Computed values

| Formula | System | Functional | Remark | Result |
|---|---|---|---|---|
| t-Hf0.5Zr0.5O2 (001) slab in vacuum (P42/nmc, 6 cation layers) | Miller indices referred to a 3.6 × 3.6 × 5.2 Å cell, alternating Hf and Zr planes, 2 O replaced by NH per 26 Å² cell on each surface | r²SCAN+rVV10 | not checked against measurements; it may have no barrier to the lower form; only metastable | ⟨d_M–NH⟩ for surface μ_2-NH 2.10 Å; average Bader charge on surface NH groups coordinated to 2 metal atoms -1.19 e; mean surface M–(μ_4-O) bond distance 2.22 Å; average Bader charge on surface O atoms bonded to 4 cations -1.34 e |
| a free-standing (010) film of 6 cation layers cut from polar orthorhombic (Pca21) ZrO2 | polar axis c, with 1 × (O replaced by NH) on each face per 27 Å² cell | r²SCAN+rVV10 | not checked against measurements | ⟨d_M–NH⟩ for surface μ_2-NH 2.16 Å; average Bader charge on surface NH groups coordinated to 2 metal atoms -1.17 e; mean surface M–(μ_2-O) bond distance 2.04 Å; average Bader charge on surface O atoms bonded to 2 cations -1.28 e; mean surface M–(μ_3-O) bond distance 2.12 Å; average Bader charge on surface O atoms bonded to 3 cations -1.34 e |